formula; symmetry; functional; lowest optical phonon frequency at Γ (imaginary shown as negative) [cm^-1]
rhombohedral Al2PAs; R3m; GGA-PBE; 90.15